r²SCAN+U predicts that δ-Mn<sub>2</sub>GeO<sub>4</sub> has an EFG tensor eigenvalue V<sub>zz</sub> for Mn of -3.86 ×10²¹ V/m², an EFG asymmetry parameter η at the Mn site of 0.22, a magnitude of e²qQ/h at the Mn site of 30.8 MHz, a highest NQR transition frequency for Mn of 9.16 MHz, an EFG tensor eigenvalue V<sub>zz</sub> for Ge of -6.70 ×10²¹ V/m² and an EFG asymmetry parameter η at the Ge site of 0.65.
hybrid DFT (HSE06) gives francium lithium palladium fluoride (Fr<sub>2</sub>LiPd<sub>3</sub>F<sub>12</sub>) (#166) a computed min. direct gap of 2.29 eV.
DFT (r2SCAN) gives SrCa2Cu2Ge2 (R-3m) a formation enthalpy of -0.47 eV/atom.
r²SCAN+rVV10 gives K4Ac3NpS8 (R-3m) an in-plane (ab) electron effective mass of 0.54 m_0 and an electron mass parallel to the c-axis of 0.80 m_0.